Computed values

1. cubic TlI (001) surface (space group Fm-3m), t_film = 10.7 Å: HSE06 EA 2.70 eV; vs lab value: TlI (Cmcm): electron affinity = 3 eV
2. rhombohedral BiSbSe2Te (space group R3m), freestanding sheet, thickness of 3 layers: HSE06 (remark: doubtful) EA 4.62 eV
3. trigonal Cs2NaBr3 (11-20) surface (space group P-3m1), t_film = 7.1 Å: HSE06@PBE EA 1.44 eV
4. tetragonal SiGe5 (100) surface (space group I-4m2), 4.0 Å layer with hydrogen surface passivation: HSE06@PBE EA 2.55 eV
5. InGaTe2, sheet: LDA (remark: doubtful) EA 4.18 eV
6. ZrMo2O8, niobium dopant on a molybdenum site in a sheet, 25% Nb doping: GGA-PBEsol (remark: doubtful) EA 8.33 eV
7. 4H diamond (C), (0001) slab, 12.4 Å layer with hydrogen surface passivation: HSEsol EA 0.79 eV
8. InGaMgO4 (space group R3m), (11-20) surface, 6.8 Å film: GGA-PBE EA 4.40 eV
9. trigonal WSSe (space group P-3m1), freestanding sheet, thickness of 4 layers: PW91 EA 4.23 eV
10. BaSnS2, slab cut parallel to the (010) plane, ~12 Å thick, outermost Ba replaced by Ca: HSE06@PBE EA 2.29 eV
11. Hg2ZnTe3, slab cut parallel to the (010) plane, thickness ≈ 13 Å, indexed as {110} in the underlying cubic cell, S substituted for the outermost Te: RPBE+D3 EA 4.49 eV
12. Na4H3F (space group P4/mmm), (110) surface, 4.8 Å film: GGA-PBE EA 0.99 eV
13. BiIn2SbTe6, freestanding sheet: PBEsol+D3(BJ) (remark: doubtful) EA 5.18 eV
14. monoclinic SnSSe (space group C2/m), freestanding sheet, thickness of 2 layers: r2SCAN+D3(BJ) EA 5.23 eV
15. SnS2 (space group I-42d), (110) surface, 9.7 Å film: GGA-PBEsol EA 4.98 eV; vs lab value: SnS2 (P-3m1): electron affinity = 4.2 eV
16. monoclinic LuTaO4 (001) surface (space group P2/c), t_film = 5.2 Å: GGA-PBEsol EA 3.63 eV